Simulation summary

| Formula | Symmetry | Functional | Mean atomic volume [Å3/atom] |
|---|---|---|---|
| EuNi3N3 | C2/c | DFT-r2SCAN | 12.6 |